compound  symmetry  theory  unscreened intraband plasma energy [eV]  minimum unscreened plasma energy over polarizations [eV]  ħω of the lowest plasmon [eV]  αs (opaque sample) [%]  visible light transmittance of a 10 nm film [%]  energy width ΔE of the hyperbolic window [eV]
orthorhombic Ca1 Ge4 Ni2 Y1  Amm2  r²SCAN  4.77  3.57  15.91  46  33  0.00